| Formula | Symmetry | Method | Result | experimental value |
|---|---|---|---|---|
| Pd9Te8 | Fm-3m | r²SCAN | density 7.93 g/cm³; energy above competing phases 101 meV/atom; cohesive energy 3.52 eV/atom; states at Fermi level 0.88 per eV per atom | - |
| InWN3 | P2_1 | r²SCAN | density 5.96 g/cm³; energy above competing phases 171 meV/atom; cohesive energy 5.10 eV/atom | - |
| CaMnHf2Se6 | C2/m | r2SCAN+rVV10 | density 5.98 g/cm³; energy above competing phases 37 meV/atom; cohesive energy 5.07 eV/atom | - |
| Mn5SiO12 | Cmmm | r2SCAN+U | density 5.08 g/cm³; energy above competing phases 40 meV/atom | - |
| MoO3 | P2_1/c | r2SCAN+rVV10 | density 4.97 g/cm³; cohesive energy 5.69 eV/atom | MoO3 (Pnma): density 4.7 g/cm³ (298 K); MoO3 (orthorhombic, Pnma): cohesive energy 5.535 eV per atom (atomization energy at 0 K) |
| α-Bi5O7I | - | r2SCAN+D4 | density 8.43 g/cm³; energy above competing phases -10 meV/atom | - |
| FeVO3 | R-3 | r2SCAN+U | density 5.07 g/cm³; energy above competing phases -1 meV/atom | - |
| Y4GeN3 | P63/mmc | r²SCAN | density 5.78 g/cm³; energy above competing phases 75 meV/atom; cohesive energy 5.98 eV/atom; states at Fermi level 0.14 per eV per atom | - |
| TaNb3Be4B4 | P42cm | r²SCAN | density 7.45 g/cm³; energy above competing phases -1 meV/atom; cohesive energy 6.32 eV/atom; states at Fermi level 0.05 per eV per atom | - |
| ScGaO2 | R-3m | r²SCAN | density 4.66 g/cm³; energy above competing phases 249 meV/atom; cohesive energy 5.74 eV/atom; states at Fermi level 0.09 per eV per atom | - |
| Cu2O3 | R-3c | r2SCAN+U | density 6.18 g/cm³; energy above competing phases 168 meV/atom | - |
| HfInBiSe | P2 | r2SCAN+rVV10 | density 8.27 g/cm³; energy above competing phases 53 meV/atom; cohesive energy 4.30 eV/atom; states at Fermi level 0.16 per eV per atom | - |
| K2AsSe3 | C2/m | r2SCAN+rVV10 | density 3.21 g/cm³; energy above competing phases 36 meV/atom; cohesive energy 3.02 eV/atom | - |
| AgFeF5 | C2/c | r2SCAN+U | density 4.39 g/cm³; energy above competing phases 17 meV/atom | - |
| Ta2Mn3Co | R-3m | r²SCAN | density 11.80 g/cm³; energy above competing phases 66 meV/atom; cohesive energy 5.14 eV/atom; states at Fermi level 0.46 per eV per atom | - |
| In3NbS6 | P2_1/m | r2SCAN+rVV10 | density 4.68 g/cm³; energy above competing phases 12 meV/atom; cohesive energy 4.22 eV/atom | - |